Calculated properties

Within TASK, RbCsZn2P2 (space group P-3m1) is found to have an electron effective mass m* of 0.44 m_e.

MgNi2Al (space group P63/mmc) was studied in r²SCAN, where its mass density equals 5.086 g/cc, its mean NN distance equals 2.446 angstrom, its lattice constant a equals 4.042 angstrom, its length of lattice vector c equals 7.786 angstrom and its average distance from the Mg site to its 8 nearest neighbors equals 2.657 angstrom.

Within r²SCAN, SrAuO2 (space group #12) is found to have a lattice constant a of 7.088 angstrom, a b of 9.854 angstrom, a length of lattice vector c of 3.624 angstrom, a mass density of 8.308 g/cc, a mean NN distance of 2.161 angstrom and a β (conventional cell) of 90.07 degrees.

Within MGGAC, BaSr2CaTe4 (space group #10) is found to have a calculated direct band gap of 2.450 eV.

Cd4S2SeTe (space group #156) was studied in revTPSS, where its volume equals 28.8 A^3/atom.

Within rSCAN, RbK5P2 (space group #156) (+1.5% biaxial strain in the (0001) plane, other dimensions held) is found to have a calculated energy band gap of 0.37 eV.

CaAl2TiO6 (space group #148) was studied in PET-OMat-S (machine-learned potential) (remark: without LO-TO splitting), where its highest optical phonon frequency at Γ equals 648 cm⁻¹.

InGaAl2N4 (space group #156) was studied in r²SCAN, where its minimum optical phonon frequency ω_min at the Γ point (imaginary modes negative) equals 85.14 cm⁻¹, its κ_l,avg (300 K) equals 87.89 W/mK, its κ_lat ⊥ c at 300 K equals 107.9 W/mK, its κ_L along the c axis at 300 K equals 47.80 W/mK and its lattice thermal conductivity (κ_xx + κ_yy + κ_zz)/3 at 300 K with one isotope per element equals 91.44 W/mK.